When CdInCl3 [Pnma, orthorhombic] is calculated with an independent-particle absorption spectrum (r2SCAN+rVV10, shifted to HSE06's gap), the refractive-index anisotropy at 589 nm is 0.088, the refractive index at 589 nm is 2.20 and the computed absorption onset relative to the band gap is 0.16 eV.
When Tl2SeO3 [P-3] is calculated with r2SCAN+rVV10, the crystallographic density Dx is 7.43 g/cm^3, the decomposition energy ΔEd (compound minus competing phases) is 33 meV atom⁻¹ and the cohesion energy is 3.56 eV/atom.
We ran HSE06 hybrid DFT on K2Na2BaSb2 [P-6m2, hexagonal] and found that its computed minimum direct band gap is 1.29 eV.
When O4-lithium cobalt oxide (element: Co) is calculated with PBEsol+U+V, the average Hubbard interaction ⟨U⟩ by the linear-response (LR) method is 8.35 eV, the average intersite interaction V with the ligands from linear-response theory is 1.08 eV and the d-projected weight at the valence-band maximum (VBM) within PBEsol+U+V is 9 %.